Calculated properties

We ran DFT (r2SCAN) on In substituting for Cd (site 1 of 5) in Cd5HgS6 (space group Pm) (1 in 10) and found that its ΔE_sub is 0.72 eV.
When a Br_S center in SnS2 (space group I41/amd) (1 in every 16 substituted) is calculated with PET-OMAD-S (machine-learned potential), the ΔE_sub is -0.47 eV.
When Sr substituting for Ba in trigonal BaSi2 (space group P-3m1) (1 in 9) is calculated with DFT (PBE), the ΔE_sub is 0.07 eV.
When a Ba_Sr center (site 2 of 2) in ordered Sr0.6Ca0.4O (space group C2/m) (1 in every 9 substituted) is calculated with DFT-LDA (remark: doubtful), the ΔE_sub is 1.02 eV.
We ran PET-OMat-S (machine-learned potential) on a Sr_La center in LaY3Se4 (space group Pm-3m) (1 in every 4 substituted) and found that its ΔE_sub is 0.10 eV.
When a Si_Ga center in Al2InGaO6 (space group R3) (1 in every 4 substituted) is calculated with SevenNet-0 (machine-learned potential), the ΔE_sub is -1.35 eV.
When a Na_Ca center (4-fold site) in orthorhombic Ca2Si (1 in every 16 substituted) is calculated with MACE-MPA-0 (machine-learned potential), the ΔE_sub is 0.89 eV.
When a Zn_Li center (site 1 of 3) in Li2MgSi (space group P-43m) (1 in every 16 substituted) is calculated with PET-OMat-S (machine-learned potential), the ΔE_sub is 0.73 eV.
When a Zn_Ga center (site 1 of 2) in ordered Ga0.5Al0.5N (space group Cm) (1 in every 8 substituted) is calculated with DFT (PBE) (remark: doubtful), the ΔE_sub is 2.49 eV.
When a N_Se center in BiSb3SeTe5 (space group R3m) (1 in every 4 substituted) is calculated with PBE+D3(BJ), the ΔE_sub is 2.49 eV.
We ran PET-OMat-S (machine-learned potential) on a Co_Ni center (site 3 of 3) in Ni5Te8 (space group P-3m1) (1 in every 10 substituted) and found that its ΔE_sub is -0.01 eV.
We ran MACE-MPA-0 (machine-learned potential) on Zn substituting for Ni (site 2 of 2) in CoNi3Si8 (space group Pmmm) (1 in 6) and found that its ΔE_sub is 3.14 eV.
We ran r²SCAN+rVV10 on Se substituting for Br in RbSn2AsBr2 (space group P-6m2) (1 in 8) (remark: doubtful) and found that its ΔE_sub is 0.99 eV.
We ran DFT (PBEsol) on Sb substituting for Si in Fe2Si (space group I4/mmm) (1 in 9) (remark: doubtful) and found that its ΔE_sub is 3.18 eV.
When Y substituting for Ca in SrCaF4 (space group P4/mmm) (1 in 4) is calculated with RPBE (remark: doubtful: it includes the strain energy of another functional's geometry), the ΔE_sub is 2.20 eV.
When a Hf_Ti center in hcp Ti (1 in every 36 substituted) is calculated with PET-OMat-S (machine-learned potential), the ΔE_sub is 0.17 eV.
We ran DFT (r2SCAN) on an As_Si center (3-fold site) in ordered Si0.5Sn0.5 (space group Ama2) (1 in every 16 substituted) and found that its ΔE_sub is -0.60 eV.
When Cl substituting for B in MoAlB MAB phase (space group Cmcm) (1 in 10) is calculated with DFT (PBEsol), the ΔE_sub is 6.19 eV.
We ran PET-OMAD-S (machine-learned potential) on a Sb_Se center in WMoSeTe3 (space group P3m1) (1 in every 4 substituted) (remark: doubtful: it includes the strain energy of another functional's geometry) and found that its ΔE_sub is 1.38 eV.
When a Zn_Mn center in NaMnO2 (space group P2/c) (1 in every 8 substituted) is calculated with DFT (PBE), the ΔE_sub is 1.55 eV.
We ran PBE+D3(BJ) on an Au_Zn center in Mg2ZnO3 (space group P2/m) (1 in every 8 substituted) (remark: doubtful: it includes the strain energy of another functional's geometry) and found that its ΔE_sub is 4.95 eV.
When a Bi_Te center (site 1 of 4) in SnGe4SeTe4 (space group Cm) (1 in every 12 substituted) is calculated with AM05 (remark: doubtful: it includes the strain energy of another functional's geometry), the ΔE_sub is 0.95 eV.
We ran PET-OMat-S (machine-learned potential) on a Bi_Se center (site 3 of 6) in Pt4SSe6Te (space group P3m1) (1 in every 24 substituted) (remark: doubtful: it includes the strain energy of another functional's geometry) and found that its ΔE_sub is 0.35 eV.
When a S_N center in rock-salt HfN (space group Fm-3m) (1 in every 16 substituted) is calculated with DFT (r2SCAN) (remark: doubtful: it includes the strain energy of another functional's geometry), the ΔE_sub is 3.17 eV.
When Zn substituting for Ag (next to 10 Ag and 2 Al) in AgAl (space group P2/m) (1 in 16) is calculated with DFT (PBEsol) (remark: doubtful: it includes the strain energy of another functional's geometry), the ΔE_sub is 0.02 eV.
We ran r²SCAN+D3(BJ) on As substituting for S in TaMoS2Se2 (space group P-6m2) (1 in 8) and found that its ΔE_sub is 2.44 eV.
We ran DFT-LDA on a Ti_Hf center (next to 2 C and 4 N) in Hf2CN (space group P-1) (1 in every 16 substituted) (remark: doubtful: it includes the strain energy of another functional's geometry) and found that its ΔE_sub is 0.44 eV.
When a S_As center in ordered AlAs0.5Sb0.5 (space group P-4m2) (1 in every 8 substituted) is calculated with MACE-MPA-0 (machine-learned potential), the ΔE_sub is -0.31 eV.
We ran DFT (PBEsol) on an In_Hf center (site 2 of 2) in ordered Hf0.75Zr0.25O2 (space group Pmm2) (1 in every 6 substituted) (remark: doubtful) and found that its ΔE_sub is 8.26 eV.
We ran DFT (PBE) on a P_S center (next to 4 Cd) in Cd3Hg2S3Se2 (space group R3m) (1 in every 12 substituted) and found that its ΔE_sub is 2.11 eV.
When a Si_B center in a sheet of BN (biaxially strained in plane by +1.6%, doped at 1 in 16) is calculated with MACE-MPA-0 (machine-learned potential), the ΔE_sub is 2.15 eV.
We ran revPBE on Hg substituting for Ga in Al3GaO6 (space group R3) (1 in 4) (remark: doubtful: it includes the strain energy of another functional's geometry) and found that its ΔE_sub is 5.82 eV.